PBEsol predicts that Cr2PdTe6 (P-31m) (at 8 GPa) has a volume change of -10.64 %.
MACE-MPA-0 (machine-learned potential) gives orthorhombic Ti2NbCoSi4 (Pmmm, #47) (remark: doubtful: it relaxed to a cell whose proportions differ from the given one's by over 8%) a formation enthalpy of -0.39 eV atom⁻¹.
rVV10 predicts that trigonal ordered GaSe0.625S0.375 (P3m1, #156) (at 1 gigapascals) has a theoretical band-gap energy of 0.51 eV.
SCAN gives SrPtMnGe2 (I-4m2) a density of electronic states g(E) within roughly 0.2 eV on either side of the Fermi level of 0.387 states/eV per atom, a spin polarisation in the vicinity of the Fermi level of 33.03 % and a maximum local spin moment of 3.606 μB.
PBEsol gives trigonal KMgIrCl6 (P312, #149) (with the lattice vectors of RbMgIrCl6) a median of the energy distribution of optical transitions of 8.531 eV.
r2SCAN predicts that tetragonal Ti5Te4 (I4/m, #87) (at 1 gigapascals) has a unit-cell edge length a of 10.15 Å, a unit-cell parameter c of 3.736 Å, a volumetric mass density of 6.464 g/cm^3, a mean nearest-neighbour distance of 2.786 Å, a minimum first-shell coordination distance d_min of Te of 2.773 Å and a maximum first-shell bond length around tellurium of 2.897 Å. In experiments on Ti5Te4 (Ti5Te4 type, I4/m) at ambient pressure, a = 10.16, c = 3.77 Å.
TASK predicts that tetragonal ordered Ga0.2Al0.8P0.8As0.2 (I-4, #82) (remark: doubtful) has a conduction-band effective mass of 0.32 m_e.
AM05 predicts that Cu2NI (P-6m2) (remark: doubtful: it includes the strain energy of another functional's geometry) has a formation enthalpy of 0.88 eV atom⁻¹.